First-principles data

| Compound | Space group | System | Method | Remark | Result | experiment |
|---|---|---|---|---|---|---|
| Hf2N | I41/amd | on the lattice of Ti2N | WC | - | DOS near E_F (about ±0.2 eV) 0.387 states/eV per atom | - |
| cubic Ge3As4 | P-43m | lattice fixed to that of Sn3As4 | TPSS | - | theoretical energy band gap 0.0 eV | - |
| Ti3Co6NiPt2 | C2/m | - | EAM (force field) | doubtful: it relaxed to a cell whose proportions differ from the given one's by over 8% | transverse elastic wave velocity in the polycrystal 2.365 km/s; elastic Debye temperature θ_D 336.2 K | - |
| Al2AsSb | I-42d | - | r²SCAN | doubtful | electron effective mass 0.33 m_0 | - |
| eta-AuSn4 | Ccce | biaxial ε_∥ = +1.6%, (001) plane | optB88-vdW | - | wavenumber of the lowest-lying optical phonon at the Brillouin zone centre (negative if imaginary) 29.54 1/cm | - |
| orthorhombic W3Cu | Immm | - | GGA-PBEsol | - | DOS near E_F (about ±0.2 eV) 0.698 states/eV per atom; average band velocity magnitude at E_F 3.926 10⁵ m/s; ħω_p (directional average) 4.994 eV; mean ρ_0 × λ over crystal directions 9.923 10⁻¹⁶ Ω m² | - |
| orthorhombic VMn2Cd | Cmmm | - | SevenNet-0 (machine-learned potential) | doubtful: it relaxed to a cell whose proportions differ from the given one's by over 8% | average volume per atom 14 Å3/atom | - |
| ferroelectric lithium niobate | - | biaxial ε_∥ = +1%, (0001) plane | HSE | - | theoretical lowest direct bandgap 5.076 eV | unstrained LiNbO3 (R3c): smallest direct gap = 4.3 eV (single crystal, 298 K, direct transition) |
| Mg2CdZn2Se5 | I-4m2 | on the lattice of Mg2CdZn2S5 | r²SCAN | without LO-TO splitting | highest-frequency Γ mode without LO–TO splitting 397 1/cm | - |
| NaLiSn2Cl6 | R3 | - | r²SCAN | - | wavenumber of the lowest-lying optical phonon at the Brillouin zone centre (negative if imaginary) 46.49 1/cm; relative permittivity ε_r (electronic contribution, averaged over directions) 3.165; static refractive index n(0) averaged over directions 1.779; optical anisotropy Δn (n_e − n_o) -0.019 | - |
| monoclinic Ti4B3C | Cm | - | GGA-PBEsol | - | E_form -0.9 eV per atom | - |
| monoclinic Li3Tl2Br5 | C2/m | biaxial ε_∥ = +0.5%, (001) plane | MACE-MPA-0 (machine-learned potential) | - | average volume per atom 29 Å3/atom | - |
| 2H-tungsten disulfide | P63/mmc | +1.5% biaxial strain parallel to (0001), zero out-of-plane strain | DD-RSH-CAM | - | theoretical energy band gap 1.4 eV | unstrained WS2 (P63/mmc): band gap = 1.35 eV (indirect, bulk) |
| monoclinic Ba4P2IBr | P2/m | - | r²SCAN | - | crystal density 4.316 g/cm^3; nearest-neighbor distance averaged over all atoms 3.299 Å; unit-cell parameter a 8.195 Å; b-axis lattice constant 4.732 Å; cell length c 8.565 Å; β angle of the conventional unit cell 108.6 ° | - |
| Cd4SSeTe2 | P3m1 | - | HSE | - | theoretical energy band gap 1.0 eV | - |
| Ga7AlAs7Bi | R3m | - | PET-MAD-S 1.6+D3(BJ) (machine-learned potential) | - | average volume per atom 23 Å3/atom | - |